DFT results

PBEsol run on Ni₂As (Fm3̄m) finished: lowest optical phonon frequency at Γ (imaginary shown as negative) = 205.7 cm-1
PET-OMat-S (machine-learned potential) run on IrNi3 (P4/mmm) finished: lowest optical phonon frequency at Γ (imaginary shown as negative) = 119.7 cm-1
PET-OMat-S (machine-learned potential) run on ZrPdSi (P-62m) finished: lowest optical phonon frequency at Γ (imaginary shown as negative) = 91.65 cm-1
PBEsol run on Ta₄FePt (P4/mcc) finished: lowest optical phonon frequency at Γ (imaginary shown as negative) = 80.52 cm-1
EAM (force field) run on Pt₃Ag₂ (R3̄m) finished: lowest optical phonon frequency at Γ (imaginary shown as negative) = 35.35 cm-1
PET-MAD-S 1.6 (machine-learned potential) run on Ta₂VMo₃ (P4/mmm) finished: lowest optical phonon frequency at Γ (imaginary shown as negative) = 71.74 cm-1
PBEsol run on AgCu (Cmmm) finished: lowest optical phonon frequency at Γ (imaginary shown as negative) = 79.95 cm-1
PBEsol run on NaLiZnTe2 (P3m1) finished: lowest optical phonon frequency at Γ (imaginary shown as negative) = 51.70 cm-1